Computed values

tetragonal SrLaPd2 (P4/mmm, no. 123) by PET-MAD-S 1.6 (machine-learned potential) => E_form -0.74 eV/atom
monoclinic Sc8LiMg3 (Cm, no. 8) by r2SCAN meta-GGA => volume 23.6 Å3/atom
monoclinic Sr2As2O2S3 (C2/m, no. 12) by r2SCAN meta-GGA => volumetric mass density 4.104 g cm⁻³, average nearest-neighbor distance ⟨dNN⟩ 2.197 Å, lattice parameter along the a axis 12.90 Å, unit-cell parameter b 3.785 Å, c-axis lattice parameter 9.311 Å, lattice angle β of the conventional cell 126.2 degrees
monoclinic AlZn3P2 (C2/m, no. 12) by DFT (PBEsol) => volume 15.8 Å3/atom
rhombohedral Ga2Al2BP5 (R3m, no. 160), lattice fixed to that of Ga2Al2BAs5 by PET-OMAD-S (machine-learned potential) => softest optical mode frequency at q = 0 (negative if unstable) 59.82 cm-1
monoclinic CuGaSeS (Cc, no. 9) by DFT (PBEsol) => E_form -0.53 eV/atom
rhombohedral GeSc2Te4 (R-3m, no. 166), (0001)-plane biaxial strain: +1% by r²SCAN+rVV10 => strain perpendicular to the (0001) plane -0.673 %
tetragonal CaSc2AlO (P4/mmm, no. 123) by HSE06 hybrid DFT => volume 18.3 Å3/atom
trigonal Sn2PtSe6 (P-31m, no. 162), (0001)-plane biaxial strain: +0.75% by rVV10 => calculated lowest direct band-gap energy E_dir 0.183 eV
CsYS2 (P63/mmc) by HSE06 hybrid DFT => calculated lowest direct band-gap energy E_dir 3.807 eV
triclinic ordered SnSi0.25Ge0.75Se3 (P1, no. 1) by GW (G0W0 from r²SCAN) => calculated bandgap 1.81 eV
hexagonal AlB2 (P6/mmm, no. 191) by DFT (PBEsol) => softest optical mode frequency at q = 0 (negative if unstable) 300.9 cm-1
rhombohedral MoSbF6 (R-3, no. 148) by rev-vdW-DF2+U => magnetic moment 0.38 μB/atom
cubic CuPbSb (P213, no. 198) by MACE-MPA-0 (machine-learned potential) => E_form 0.08 eV/atom
tetragonal MgCuCd2Se4 (I-42m, no. 121) by HISS => electronic DOS in a window of about ±0.4 eV centered on the Fermi energy 0.392 states/eV per atom
Sr8RuIr3 (Pm-3m), +1% uniaxial strain along [111] by DFT-LDA => electronic DOS in a window of about ±0.4 eV centered on the Fermi energy 0.674 states/eV per atom, strain energy 0.111 meV per atom, σ_uniaxial (tensile > 0) 0.136 GPa